DFT results

formula; space group; system; theory; remark; surface formation energy [J m⁻²]
RhAl₂; P6̄2m, #189; (101̄0) slab, t_film = 6.1 Å; hybrid DFT (HSE06); doubtful: it includes the strain energy of another functional's geometry; 1.8
MnIr₃; P6̄m2, #187; (112̄0) slab, t_film = 5.4 Å; DFT (r2SCAN); doubtful: it includes the strain energy of another functional's geometry; 2.6
Sc₅SnTe₅; C2/m, #12; (100) slab, t_film = 12.2 Å; HSE12s; doubtful: it includes the strain energy of another functional's geometry; 1.0
MgCdZnS₃; Imm2, #44; (010) slab, t_film = 7.9 Å; DFT (LDA); doubtful: it includes the strain energy of another functional's geometry; 0.7
Zr₃Au₂Zn₄; C2/m, #12; (001) slab, t_film = 21.0 Å; HISS; doubtful: it includes the strain energy of another functional's geometry; 1.5
Nb₈V₂Mo; C2/m, #12; (100) slab, t_film = 15.1 Å; hybrid DFT (HSE06); doubtful: it includes the strain energy of another functional's geometry; 2.7
CrAu₈; I4/mmm, #139; (100) slab, t_film = 8.6 Å; PET-OMat-S (machine-learned potential); -; 0.9
Pt₄Cu₅Al; P1̄, #2; (001) slab, t_film = 11.5 Å; HSEsol; doubtful: it includes the strain energy of another functional's geometry; 2.0